DFT results

* UAu2 (P6/mmm): PBEsol+SOC (remark: not the ground state) magnetic moment per atom 0.66 μB/atom
* Bi2Te3-type In2Te3 (R-3m): BEEF-vdW enthalpy of formation -0.24 eV atom⁻¹; vs observed: In2Te3 (F-43m): formation enthalpy = -45.8 kcal/mol (298 K)
* ZrTa2C (Cmmm): MACE-MPA-0 (machine-learned potential) enthalpy of formation -0.39 eV atom⁻¹
* anatase TiO2, -0.5% axial strain in the [100] direction: HSE06+BSE median of the optical transition energies 5.894 eV
* ZnTiF6 (Fm-3m): AM05 compression modulus 91 GPa
* MgGa2Te4 (P-42m): MS2 calculated E_gap 0.98 eV
* Na2SiSe3 (P21/c): r2SCAN electron effective mass 0.79 m_0
* Mg2ZrMnN4 (P2/m): PBEsol maximum spin magnetic moment on a single atom 2.688 μ_B
* SrLaZn2Si2 (P-3m1), ε_biax = +0.75% in the (0001) plane: SevenNet-l3i5 (machine-learned potential) mean atomic volume 23.6 A^3/atom
* MgGa2O4 (R3m): HSE06 (remark: doubtful: it includes the strain energy of another functional's geometry) enthalpy of formation -2.26 eV atom⁻¹
* La2AsBi (P4/mmm): r2SCAN mass density 6.981 g/cc, mean nearest-neighbour (NN) spacing 3.220 Å
* Zr2CrMnCo2 (Cmcm), +1.5% biaxial strain in the (100) plane: PBEsol (remark: doubtful) a 4.956 Å, unit-cell parameter b 8.611 Å, c lattice constant 7.901 Å, mass density 8.023 g/cc, mean nearest-neighbour (NN) spacing 2.560 Å, shortest bond length from Cr to its first coordination sphere 2.414 Å
* Si3C2Ge (Cm), ε_biax = -0.75% in the (001) plane: PBEsol density of electronic states g(E) within roughly 0.4 eV on either side of the Fermi level 0.137 states/eV per atom, strain energy 1.299 meV atom⁻¹, mean biaxial stress (tension positive) -1.887 GPa
* HgGaCl4 (P-1), +2.4% uniaxial strain along [100]: HSE06+D3 calculated minimum vertical band gap 4.114 eV, strain energy 0.319 meV atom⁻¹, uniaxial stress σ (positive in tension) 0.258 GPa
* FeBr4 (I-42m): rVV10 mean atomic volume 29.8 A^3/atom
* Y4Au3Sb (I4/mmm): PBEsol lowest zone-center optical phonon frequency (negative if imaginary) 26.83 cm⁻¹
* ScF3 (P63/mmc): HSE06 electron effective mass 3.42 m_0
* ZrV3 (P4/nmm): PBEsol mean atomic volume 15.4 A^3/atom
* AsS2 (C2/m), +1% uniaxial strain along [010]: DSH calculated E_gap 1.57 eV
* Ta3WB3 (R3m): r2SCAN mean atomic volume 12.9 A^3/atom
* Mn2FeCoN4 (I-4): WC calculated E_gap 0.00 eV
* YbFCl (P4/nmm), 3 GPa: TASK (remark: 4f levels left out) median of the optical transition energies 13.10 eV
* PtRu (R-3m): SevenNet-l3i5 (machine-learned potential) mean atomic volume 14.8 A^3/atom
* scheelite SrWO4, +1.5% shear deformation between [001] and [100]: vdW-DF (remark: doubtful) hole conductivity effective mass (directional harmonic mean) 3.000 m_0
* orthorhombic perovskite KNbO3, 2.5 GPa: r2SCAN calculated E_gap 2.38 eV
* ScAsO3 (R3m): LDA lowest zone-center optical phonon frequency (negative if imaginary) 162.9 cm⁻¹, average high-frequency dielectric constant 4.150, n_∞ (orientational average) 2.037, double refraction (n_e − n_o) -0.139
* MnCo2B4 (Immm), uudd state: PBEsol maximum spin magnetic moment on a single atom 1.395 μ_B, energy difference ΔE with respect to the FM-initialised solution 5.752 meV per Mn atom, density of electronic states g(E) within roughly 0.4 eV on either side of the Fermi level 0.459 states/eV per atom
* MnPd3Zn4 (P4/mmm), +1% biaxial strain in the (001) plane: r2SCAN density of electronic states g(E) within roughly 0.2 eV on either side of the Fermi level 0.409 states/eV per atom, electron spin polarization in an energy window around E_F -20.13 %, maximum spin magnetic moment on a single atom 3.548 μ_B
* InGa3BP5 (R3m), -2.25% (11-20) biaxial strain, out-of-plane dimension fixed: MACE-MPA-0 (machine-learned potential) strain energy 12.41 meV atom⁻¹, mean biaxial stress (tension positive) -4.580 GPa
* DyCuPb (P63mc): HSE12 (remark: doubtful: the cell isn't fully relaxed) calculated E_gap 0.00 eV
* simple cubic Si: r2SCAN density of electronic states g(E) within roughly 0.2 eV on either side of the Fermi level 0.399 states/eV per atom, average v_F 13.69 10⁵ m/s
* NiNa2CuO4 (P2/m): PBEsol+SOC density of electronic states g(E) within roughly 0.2 eV on either side of the Fermi level 0.433 states/eV per atom, maximum spin magnetic moment on a single atom 0.792 μ_B, maximum absolute m_orb over all atomic sites 0.067 μ_B